crystal; symmetry; system; theory; remark; result
PF₃ adsorbed on the (101̄1) facet of Ni₂Al₃ with Al as the terminating layer; -; -; detailed balance with unit sticking on rev-vdW-DF2; "this method missed its lab check on binding energies; an adsorbate has partly split; some starts fell apart, so it may be short-lived"; "log10(k_d/s⁻¹) for desorption at 200 °C -2.6; log10(k_d/s⁻¹) for desorption at 300 °C 0.6; log10(k_d/s⁻¹) for desorption at 400 °C 2.9"
zinc-blende GaP; F-43m; S on P's site next to a vacancy of Ga, charge 0, spin 1, about C3v symmetry, nucleus: P with 4 Ga at 2.36 to 2.37 Å, 3.91 Å from the atom with the most spin, mean of 3 alike; HSE06 hybrid DFT; -; "local spin population from Voronoi analysis 0.030 electrons; PAW-sphere s spin population of the atom 0.001 electrons; p-projected spin magnetization within the atom's PAW sphere 0.019 electrons"
product complex of the gas-phase protolysis Pt(CH3)3Cp + CH3C(O)OH → Pt(CH3C(O)O)(CH3)2Cp + CH4; -; calculated as a singlet; ωB97M-V//ωB97X-D3(BJ); not checked against measurements; enthalpy change from the free reactants at 298 K -24.3 kJ mol⁻¹
amorphous In-Ga mixed oxide with a molar In-to-Ga ratio of 2:1; -; "O atom (bonded to 4 In; 2.90 Å from the defect) at an O vacancy (charge +2; the missing O was bonded to 3 In; nearest metals In at 1.8 Å, In at 2.1 Å, In at 2.5 Å, In at 3.3 Å and Ga at 3.3 Å)"; LAK on r²SCAN geometries; "such values missed their lab check; a learned potential made the glass; includes a lasting rearrangement of the glass; the sign means little, as η is near 1"; NQCC C_Q for ¹⁷O 1.40 MHz
bare NiSi(010), in the setting Pnma, whose b is the shortest axis; -; "surface Ni atom (bonded to 5 Si, and to 2 C of the adsorbate; 0.1 Å above the adsorbate-free surface's top heavy atom) beside reacted Pt(MeCp)Me3 (split into C2H6Pt (on Ni and Si), C6H7 (on Ni and Si) and CH3 (on Si)), coverage 0.89 per nm²"; r²SCAN on r²SCAN+rVV10 geometries; "the thin slab distorts; the surface is metastable, as it has a lower form; other products may be lower"; "ground-state q_Bader(Ni) -0.06 e; Bader charge of Ni with the core hole (hole charge included) 0.21 e"
diamond cubic Si; Fd-3m; interstitial Pd, neutral; r2SCAN meta-GGA; -; "radial distance R of the 4 nearest Si atoms from Pd 2.46 Å; d(Pd–Si) for the 5th–10th nearest Si atoms 2.74 Å"
Mg at the Σ9 (114)[1-10] symmetric tilt grain boundary in fcc Rh; -; substituting for Rh, 0.82 solute atoms per nm²; PBEsol + Landauer transport; "the same calculation in r2SCAN missed its lab check on pure metals' clean boundaries; may not be converged"; "solute-induced increase in specific grain boundary resistance 0.051 fΩ m²; RA product 0.469 fΩ m²; average probability of electron reflection 52.5 %; Landauer conductance per unit area 1.119 ×10¹⁵ S/m²"
amorphous Ga-Zn mixed oxide with a molar Ga-to-Zn ratio of 1:2; -; O atom (bonded to 1 Ga and 2 Zn at 1.86 to 1.95 Å), pristine structure from quench run 4; HSE06 on r²SCAN geometries; "such values missed their lab check; a learned potential made the glass"; NQCC C_Q for ¹⁷O 4.52 MHz
NH-terminated TiN(111) (1 ML of NH on the sites of the next N layer); -; Al atom (bonded to O and 2 C, and to N of the surface) of intact adsorbed AlMe2(OiPr), at a coverage of 1.08/nm²; r²SCAN on r²SCAN+rVV10 geometries; an idealized termination; ground-state q_Bader(Al) 2.36 e
amorphous InGaZnO_x (In/Ga/Zn molar ratio 2/3/1); -; "O atom (bonded to 1 In and 2 Ga; 2.56 Å from the defect) at interstitial H (charge -1; as H on metal; nearest metals Ga at 1.9 Å, In at 1.9 Å, Ga at 3.0 Å, Ga at 3.2 Å and Ga at 3.3 Å)"; LAK on r²SCAN geometries; "such values missed their lab check; a learned potential made the glass; usually not the lowest form at this charge"; NQCC C_Q for ¹⁷O 4.72 MHz
the aqueous cleavage of the Si-O bond of Si(OH)3-OC(O)CH3 (a cluster model of deposited SiO2) by water (helped by H3PO4); -; 3 further explicit waters, etchant at 1 mol/L, associative path; PBE0-D3(BJ)/SMD//B3LYP-D4; this method missed its lab check; "Gibbs free energy of the reactant complex relative to the separated reactants at 25 °C 5.0 kJ mol⁻¹; relative free energy ΔG of the adduct IM1 at 25 °C (separated reactants taken as zero) 34.2 kJ mol⁻¹; Gibbs free energy of the second intermediate (adduct) relative to the separated reactants at 25 °C 27.0 kJ mol⁻¹; relative Gibbs energy of TS3 (Si-O scission, 25 °C, separated reactants = 0) 39.6 kJ mol⁻¹; ΔG_PC relative to isolated reactants (T = 25 °C) -13.9 kJ mol⁻¹"
stepped Mo(110) surface with a single Pd adatom at a close-packed step; -; -; transition-state theory on PBEsol with r²SCAN+rVV10's prefactor; the same calculation in r2SCAN+rVV10 missed its lab check on barriers; "terrace hopping rate per path at 25 °C 17000 s⁻¹; terrace hopping rate per path at 100 °C 650000 s⁻¹; terrace hopping rate per path at 250 °C 4.3e+07 s⁻¹; terrace hopping rate per path at 400 °C 4.3e+08 s⁻¹"
zircon-type HfSiO₄; -; Zrᵢ center, at the global minimum of its migration energy profile; GGA-PBEsol; not checked against measurements; "lowest of the three principal elastic dipole components, charge +2, Fermi level pinned to the VBM (positive = lattice dilation) 7.1 eV; elastic dipole tensor, middle principal component, q = +2, E_F at VBM, positive if the defect expands the lattice 20.6 eV; largest principal elastic dipole component, q = +2, Fermi level referenced to and set at the VBM (positive sign for lattice dilation) 30.1 eV"
amorphous Ga-Zn mixed oxide with a molar Ga-to-Zn ratio of 2:1; -; "O atom (bonded to 2 Ga and 1 Zn; 3.03 Å from the defect) at interstitial H (charge +1; as a hydroxyl; nearest metals Ga at 2.2 Å, Ga at 2.4 Å, Ga at 2.6 Å, Ga at 3.1 Å and Zn at 3.3 Å)"; r2SCAN meta-GGA; "such values missed their lab check; a learned potential made the glass"; "NQCC C_Q for ¹⁷O 4.90 MHz; η (EFG) 0.51"
HfF₄(100) with a single extra HfF₄ formula unit; -; reaction HfH2* + F* + SiH4(g) → HfH3* + SiH3F(g) at the added Hf atom (originally bonded to 6 F), 1.52 nm² surface cell; rev-vdW-DF2//r²SCAN+rVV10; not checked against measurements; ΔE_rxn for the ligand-uptake step 0.83 eV
SiO₂/4H-SiC stack with (0001) and (000-1) interfaces; -; "O atom (bonded to 2 Si at 1.64 to 1.66 Å with an angle of 163°; 3.5 Å from the defect's centre; 1.0 Å into the amorphous SiO2 from the interface at the Si face (0001) of 4H-SiC) at an O vacancy with added F (charge +1; 0.9 Å into the amorphous SiO2 from the interface at the Si face (0001) of 4H-SiC) in a stack"; PBEsol ΔSCF on HSE06 geometries; "atoms' shifts narrowly missed their lab check; one small model of the interface"; "E_B(O 1s, with defect) − E_B(O 1s, same atom without defect) 0.42 eV; O 1s initial-state shift referenced to the same atom without the defect 0.45 eV; final-state (screening) contribution to the O 1s binding energy shift relative to the same atom in the defect-free structure -0.03 eV"